Simulation summary

- NaCoOTe (R3m): SevenNet-l3i5 (machine-learned potential) lowest optical-branch frequency at the BZ center (negative for an imaginary mode) 92.28 1/cm
- CoNiPd2 (Pmm2, orthorhombic): DFT-PBE magnetic moment per atom 0.79 μB per atom
- Ga6AsSb5 (Pmm2, orthorhombic): PW91 theoretical electronic gap between occupied and empty levels 0.000 eV
- CrMnTe2 (P-3m1, trigonal), (10-10)-oriented surface, 3.5 Å thick: DFT-PBEsol theoretical bandgap energy 0.00 eV